compound & space group & functional & ε$_1$ at 633 nm & ε$_2$ at 633 nm \\
\hline
YTe$_2$S & #63 & r2SCAN+rVV10 & -4.9 & 2.7 \\
AgHg$_6$F$_{12}$ & #148 & r²SCAN & 1.5 & 0.43 \\
Sr₂ZrIrO₆ & I4/m, #87 & r²SCAN & 4.4 & 0.05 \\
Ba$_2$SnGeN & #11 & r2SCAN+rVV10 & 7.6 & 9.3 \\
TiVMnFe & #216 & r²SCAN & 0.48 & 20 \\
Y$_4$Rh$_4$Ga & #12 & r²SCAN & -0.21 & 18 \\
CaPtGe & #44 & r²SCAN & -4.4 & 19 \\
HoNi₂Si₂ & I4/mmm, #139 & r²SCAN & -1.8 & 9.8 \\
Y4Pt3Ga16 & P4/mmm & r²SCAN & -1.6 & 31 \\
LaGa$_4$ & #139 & r²SCAN & -6.8 & 29 \\
Tm$_2$Ni$_3$B$_6$ & #65 & r²SCAN & -5.1 & 20 \\
Ag$_6$GeO$_4$(SO$_4$) & #141 & r²SCAN & 6.3 & 1.1 \\
Sr$_3$Ge$_2$Si$_2$ & #12 & r²SCAN & 6.8 & 11 \\
ordered VW$_{0.5}$Mo$_{0.5}$ & #123 & r²SCAN & -0.05 & 27 \\
BaCaPd8B2 & P6/mmm & r²SCAN & 1.7 & 17 \\
ScNiZn2 & Cmcm & r²SCAN & -0.74 & 19 \\